{"compound": "HfSiO4", "space_group": "#141", "system": "Si–Si complex (SiHf–SiHf), charge +2, spin 1, about C1 symmetry, nucleus: O with 1 Si at 1.70 Å and 1 Hf at 2.36 Å, with the most spin", "method": "DD-PBE0 on HSE06 geometries", "isotropic ¹⁷O hyperfine constant A_iso [MHz]": -20.9, "uniaxial hyperfine constant b of the oxygen-17 nucleus (A∥ = a + 2b) [MHz]": -66.1, "e²qQ/h for ¹⁷O [MHz]": -15.1, "local spin population from Voronoi analysis [electrons]": 0.905}
{"compound": "bare (0001)-oriented cobalt surface", "system": "Cl atom (bonded to Ti, and to Co of the surface; one of 2 alike) of intact adsorbed TiCl4, surface coverage 1.19 nm⁻²", "method": "RPBE ΔSCF on r²SCAN+rVV10 geometries", "remark": "not checked against measurements", "Cl 2p3/2 binding energy shift relative to Cl bonded to Ti in gas-phase TiCl4 (work function of the adsorbate-free surface added) [eV]": -2.72}
{"compound": "bimolecular gas-phase exchange AlH(CH3)Cl + SiH4 → AlH2Cl + SiH3CH3", "method": "ωB97X-D3(BJ)", "Δ_rS(298 K, 1 bar) [J/(mol K)]": -4.4, "ΔZPE_rxn [kJ/mol]": 2.0}
{"compound": "extra Ir atom in amorphous SiOₓ with x = 1.5", "system": "energetically preferred site of each cell, arithmetic mean over cells", "method": "r²SCAN+rVV10 on r²SCAN geometries", "remark": "not checked against measurements; the glass is a bond-switching model; inside a band", "(2+/3+) triple donor level above the valence band [eV]": -1.01, "(1+/2+) double donor level above the valence band [eV]": -0.75}